isolated Co(ads) at step B (triangular microfacet) of Ti(0001)
functional: transition-state theory on RPBE with PBEsol's prefactor
remark: the same calculation in r2SCAN+rVV10 missed its lab check on barriers
rate per path of descending the step by a hop (25 °C): 4.7e-11 s⁻¹
rate per path of descending the step by a hop (100 °C): 1.7e-06 s⁻¹
rate per path of descending the step by a hop (250 °C): 0.28 s⁻¹
rate per path of descending the step by a hop (400 °C): 210 s⁻¹

single silver adatom at a close-packed step of Al(100)
functional: transition-state theory on r2SCAN+rVV10
remark: this method missed its lab check on barriers
rate per path of descending the step by a hop (25 °C): 1.6 s⁻¹
rate per path of descending the step by a hop (100 °C): 480 s⁻¹
rate per path of descending the step by a hop (250 °C): 310000 s⁻¹
rate per path of descending the step by a hop (400 °C): 1.1e+07 s⁻¹

single ruthenium adatom at an A-type step, with its square microfacet, on Au(111)
functional: transition-state theory on PBEsol with r2SCAN+rVV10's prefactor
remark: the same calculation in r2SCAN+rVV10 missed its lab check on barriers; the adatom is metastable, as it's lower once it enters or rearranges the surface
rate per path of descending the step by a hop (25 °C): 0.56 s⁻¹
rate per path of descending the step by a hop (100 °C): 200 s⁻¹
rate per path of descending the step by a hop (250 °C): 160000 s⁻¹
rate per path of descending the step by a hop (400 °C): 6.5e+06 s⁻¹

single iridium adatom at a close-packed step of V(110)
functional: transition-state theory on RPBE with PBEsol's prefactor
remark: the same calculation in r2SCAN+rVV10 missed its lab check on barriers
rate per path of descending the step by a hop (25 °C): 1.1e-16 s⁻¹
rate per path of descending the step by a hop (100 °C): 4.8e-11 s⁻¹
rate per path of descending the step by a hop (250 °C): 0.00013 s⁻¹
rate per path of descending the step by a hop (400 °C): 0.49 s⁻¹

single aluminum adatom at an A-type step, with its square microfacet, on Pd(111)
functional: transition-state theory on r2SCAN+rVV10 with PBEsol's prefactor
remark: this method missed its lab check on barriers; the adatom is metastable, as it's lower once it enters or rearranges the surface; the slab's magnetism may be an artefact
rate per path of descending the step by a hop (25 °C): 260 s⁻¹
rate per path of descending the step by a hop (100 °C): 30000 s⁻¹
rate per path of descending the step by a hop (250 °C): 6.8e+06 s⁻¹
rate per path of descending the step by a hop (400 °C): 1.4e+08 s⁻¹

single tungsten adatom at a close-packed step of Ta(110)
functional: transition-state theory on RPBE with PBEsol's prefactor
remark: the same calculation in r2SCAN+rVV10 missed its lab check on barriers
rate per path of descending the step by a hop (25 °C): 8.3e-28 s⁻¹
rate per path of descending the step by a hop (100 °C): 7e-20 s⁻¹
rate per path of descending the step by a hop (250 °C): 7.7e-11 s⁻¹
rate per path of descending the step by a hop (400 °C): 7.8e-06 s⁻¹

isolated W(ads) at step B (triangular microfacet) of Ru(0001)
functional: transition-state theory on r2SCAN+rVV10 with PBEsol's prefactor
remark: this method missed its lab check on barriers; the adatom is metastable, as it's lower once it enters or rearranges the surface; the program warned about an electronic state; the slab's magnetism may be an artefact
rate per path of descending the step by a hop (25 °C): 1.1e-07 s⁻¹
rate per path of descending the step by a hop (100 °C): 0.00086 s⁻¹
rate per path of descending the step by a hop (250 °C): 23 s⁻¹
rate per path of descending the step by a hop (400 °C): 6600 s⁻¹

single manganese adatom at a close-packed step of Pt(100)
functional: transition-state theory on RPBE with r2SCAN+rVV10's prefactor
remark: the same calculation in r2SCAN+rVV10 missed its lab check on barriers
rate per path of descending the step by a hop (25 °C): 0.0096 s⁻¹
rate per path of descending the step by a hop (100 °C): 8.3 s⁻¹
rate per path of descending the step by a hop (250 °C): 18000 s⁻¹
rate per path of descending the step by a hop (400 °C): 1.3e+06 s⁻¹

single bismuth adatom at an A-type step, with its square microfacet, on Re(0001)
functional: transition-state theory on PBEsol with r2SCAN+rVV10's prefactor
remark: the same calculation in r2SCAN+rVV10 missed its lab check on barriers
rate per path of descending the step by a hop (25 °C): 2.7e+06 s⁻¹
rate per path of descending the step by a hop (100 °C): 3.7e+07 s⁻¹
rate per path of descending the step by a hop (250 °C): 7.4e+08 s⁻¹
rate per path of descending the step by a hop (400 °C): 3.9e+09 s⁻¹

single titanium adatom at a close-packed step of Nb(110)
functional: transition-state theory on RPBE with PBEsol's prefactor
remark: the same calculation in r2SCAN+rVV10 missed its lab check on barriers; functionals disagree on its spin; the slab's magnetism may be an artefact
rate per path of descending the step by a hop (25 °C): 8.9e-08 s⁻¹
rate per path of descending the step by a hop (100 °C): 0.00080 s⁻¹
rate per path of descending the step by a hop (250 °C): 25 s⁻¹
rate per path of descending the step by a hop (400 °C): 8000 s⁻¹

a single Sb adatom at a B step (with a triangular microfacet) of Ir(111)
functional: transition-state theory on r2SCAN+rVV10
remark: this method missed its lab check on barriers; the program warned about an electronic state
rate per path of descending the step by a hop (25 °C): 82 s⁻¹
rate per path of descending the step by a hop (100 °C): 10000 s⁻¹
rate per path of descending the step by a hop (250 °C): 2.5e+06 s⁻¹
rate per path of descending the step by a hop (400 °C): 5.3e+07 s⁻¹

isolated Sn(ads) at step B (triangular microfacet) of Ag(111)
functional: transition-state theory on r2SCAN+rVV10
remark: this method missed its lab check on barriers; the adatom is metastable, as it's lower once it enters or rearranges the surface
rate per path of descending the step by a hop (25 °C): 470 s⁻¹
rate per path of descending the step by a hop (100 °C): 36000 s⁻¹
rate per path of descending the step by a hop (250 °C): 5.1e+06 s⁻¹
rate per path of descending the step by a hop (400 °C): 8e+07 s⁻¹